Computed values

Q: What does LAK on r²SCAN geometries give for InP (space group F-43m) doped with 6.1×10²⁰ cm⁻³ Zr occupying 3.12% of the In sublattice (neutral-dopant supercell, cell held at the pristine r2SCAN+rVV10 lattice, point symmetry -42m at the site, spin-orbit coupling omitted) (remark: not checked against measurements; another form is close in energy, and other methods may prefer it)?
A: The mag. moment/dopant is 1 μ_B, the magnetic moment of the zirconium atom is 0.55 μ_B and the magnetic moment on the ligands of Zr is -0.05 μ_B.

Task: estimate the LAK on r²SCAN geometries result for heavily tin-doped InAlP2 (P-4m2) with 12.5% aluminum-site substitution (1.4×10²¹ cm⁻³) (ordered alloy, neutral dopants in a periodic supercell, undoped r2SCAN lattice parameters, without SOC) (remark: not checked against measurements).
Answer: mag. moment/dopant 0.99 μ_B, magnetic moment of the tin atom 0.17 μ_B and magnetic moment on the ligands of Sn 0.33 μ_B

Q: What does r²SCAN on r²SCAN+rVV10 geometries give for titanium-doped 2H-WSe2 (P63/mmc) at a doping level of 6.7×10²⁰ atoms/cm³ (4.17% W-site substitution) (bulk layered compound, periodic impurities in the neutral charge state, lattice vectors from r2SCAN+rVV10 before doping, SOC off) (remark: not checked against measurements)?
A: The mag. moment/dopant is 0.57 μ_B, the magnetic moment of the titanium atom is 0.10 μ_B and the magnetic moment on the ligands of Ti is 0.02 μ_B.

Q: What does r2SCAN give for 3C-SiC (F-43m) with Cd on 6.25% of the Si sites (3.0×10²¹ cm⁻³) (periodic array of neutral dopants, at the undoped r2SCAN lattice, no spin-orbit coupling) (remark: not checked against measurements; its carriers are neither clearly free nor bound)?
A: The mag. moment/dopant is 2 μ_B, the magnetic moment of the cadmium atom is 0.19 μ_B and the magnetic moment on the ligands of Cd is 0.70 μ_B.

Task: estimate the HSE06 on r²SCAN geometries result for cubic BN (F-43m) with Si/(Si+N) = 1.56% (1.3×10²¹ cm⁻³) (ordered neutral dopants, r2SCAN lattice parameters of the pristine host, site symmetry 3m, spin-orbit coupling neglected) (remark: not checked against measurements; another form is close in energy, and other methods may prefer it).
Answer: mag. moment/dopant 1 μ_B, magnetic moment of the silicon atom 0.21 μ_B and magnetic moment on the ligands of Si 0.29 μ_B